{"compound": "Hf2Pd2InBi", "space_group": "I-42d", "method": "r2SCAN + SOC", "remark": "The undoped crystal's own electrons and holes change the coefficient by 10 μV/K or more up to 10¹⁹ per cm³ at 600 K and up to 10²⁰ at 900 K, and the second set's often at heavier doping and lower temperature too. Those values, of which some even have their sign reversed, hang on the gap, and on giving electrons and holes the same relaxation time. HSE06 gives these bands a gap of 0.46 eV", "undoped Seebeck coefficient α at 300 K (scattering rate ∝ DOS) [μV/K]": -397, "undoped Seebeck coefficient α at 600 K (scattering rate ∝ DOS) [μV/K]": -156, "undoped Seebeck coefficient α at 900 K (scattering rate ∝ DOS) [μV/K]": -101}
{"compound": "LaInO3", "space_group": "P63cm", "system": "at 300 K", "method": "DFT (r2SCAN)", "frequency ω at which the normalized cumulative κL of 100 nm grains reaches 50% [cm-1]": 70, "frequency ω at which the normalized cumulative κL of 100 nm grains reaches 90% [cm-1]": 144}
{"compound": "MgSnSb2", "space_group": "I-42d", "system": "electrons", "method": "HSE06 + SOC", "peak relaxation-time-normalized power factor at 300 K with S at least 100 μV K⁻¹ in absolute value [×10¹⁰ W/(m K² s)]": 8.7}
{"compound": "Al3BN4", "space_group": "Cm", "system": "electrons", "method": "HSE06 + SOC", "S at carrier concentration 1e+18 cm⁻³ and T = 300 K [μV/K]": -426, "S at carrier concentration 1e+19 cm⁻³ and T = 300 K [μV/K]": -235, "S at carrier concentration 1e+20 cm⁻³ and T = 300 K [μV/K]": -101, "S at carrier concentration 1e+21 cm⁻³ and T = 300 K [μV/K]": -42}